Nb6PbSi (Pm-3, cubic) was studied in DFT (PBEsol) (remark: doubtful: the cell and its end members may not have kept one structure), where its ΔH_mix relative to Nb3Si (Pm-3n) and Nb3Pb (Pm-3n) equals 31.21 meV per atom.